DFT results

Within r²SCAN+rVV10, tetragonal P42/nmc Hf0.5Zr0.5O2 with Li substituting 6.25% of the cation sites and charge-compensating vacancies on 4.69% of the O sites (cell and ions relaxed to zero stress, single Hf15Zr15Li2O61 SQS cell) (remark: this method missed its lab check; the polar phase is strongly distorted; the tetragonal cell is distorted, and is tetragonal only on average; nearer to cubic than to tetragonal) is found to have an E − E_Pca2_1 of -29.2 meV per formula unit.